First-principles data

Calculations on Cu₃Zn₂S₅ (R3m, rhombohedral) with r²SCAN yield a photon-energy span of the optically clear window above the lowest-lying plasmon mode of 0.41 eV, a photon-energy span of the hyperbolic band of 0.12 eV, a metric chroma (C*) of 59, a CIELAB L* of 45, a red–green coordinate a* of 57 and a color coordinate b* of 15.

Calculations on Cu2In5O4Cl4 (Pmmn) with r²SCAN yield a photon-energy span of the optically clear window above the lowest-lying plasmon mode of 0.00 eV, a photon-energy span of the hyperbolic band of 0.89 eV, a metric chroma (C*) of 16, a CIELAB L* of 51, a red–green coordinate a* of 7 and a color coordinate b* of 14.

Calculations on Hf₇Ge₂N₁₀ (P3̄m1, trigonal) with r²SCAN yield a photon-energy span of the optically clear window above the lowest-lying plasmon mode of 0.27 eV, a photon-energy span of the hyperbolic band of 0.42 eV, a metric chroma (C*) of 45, a CIELAB L* of 93, a red–green coordinate a* of -5 and a color coordinate b* of 45.

Calculations on Tm₅S₇ (C2/m, monoclinic) with r²SCAN+rVV10 yield a photon-energy span of the optically clear window above the lowest-lying plasmon mode of 0.17 eV, a photon-energy span of the hyperbolic band of 0.59 eV, a metric chroma (C*) of 9, a CIELAB L* of 46, a red–green coordinate a* of 2 and a color coordinate b* of -8.

Calculations on rutile-type tantalum dioxide with r²SCAN yield a photon-energy span of the optically clear window above the lowest-lying plasmon mode of 0.94 eV, a photon-energy span of the hyperbolic band of 1.93 eV, a metric chroma (C*) of 1, a CIELAB L* of 67, a red–green coordinate a* of 0.00 and a color coordinate b* of 1.

Calculations on TiNb₃O₈ (P4̄m2, tetragonal) with r²SCAN yield a photon-energy span of the optically clear window above the lowest-lying plasmon mode of 2.21 eV, a photon-energy span of the hyperbolic band of 0.26 eV, a metric chroma (C*) of 45, a CIELAB L* of 47, a red–green coordinate a* of 36 and a color coordinate b* of 27.

With r²SCAN, we obtain for Sr₂VMoO₆ (P4/mmm, tetragonal) a photon-energy span of the optically clear window above the lowest-lying plasmon mode of 1.21 eV, a photon-energy span of the hyperbolic band of 0.72 eV, a metric chroma (C*) of 51, a CIELAB L* of 55, a red–green coordinate a* of 24 and a color coordinate b* of 44.

With r²SCAN, we obtain for KMo₃S₃ (P6₃/m, hexagonal) a photon-energy span of the optically clear window above the lowest-lying plasmon mode of 1.23 eV, a photon-energy span of the hyperbolic band of 0.49 eV, a metric chroma (C*) of 9, a CIELAB L* of 66, a red–green coordinate a* of 0.00 and a color coordinate b* of -9.

Calculations on Ca₃YO₄ (R3̄m, rhombohedral) with r²SCAN yield a photon-energy span of the optically clear window above the lowest-lying plasmon mode of 2.84 eV, a photon-energy span of the hyperbolic band of 0.95 eV, a metric chroma (C*) of 66, a CIELAB L* of 66, a red–green coordinate a* of 18 and a color coordinate b* of 63.

With r²SCAN, we obtain for Ca₂YC₆ (I4/mmm, tetragonal) a photon-energy span of the optically clear window above the lowest-lying plasmon mode of 2.11 eV, a photon-energy span of the hyperbolic band of 0.46 eV, a metric chroma (C*) of 32, a CIELAB L* of 37, a red–green coordinate a* of 28 and a color coordinate b* of 15.

With r²SCAN, we obtain for Dy2PS (R-3m) a photon-energy span of the optically clear window above the lowest-lying plasmon mode of 0.32 eV, a photon-energy span of the hyperbolic band of 0.00 eV, a metric chroma (C*) of 23, a CIELAB L* of 42, a red–green coordinate a* of -9 and a color coordinate b* of -21.

Calculations on AgCuZnAlSe₄ (I4̄, tetragonal) with r²SCAN+rVV10 yield a photon-energy span of the optically clear window above the lowest-lying plasmon mode of 0.00 eV, a photon-energy span of the hyperbolic band of 0.00 eV, a metric chroma (C*) of 11, a CIELAB L* of 44, a red–green coordinate a* of -2 and a color coordinate b* of -11.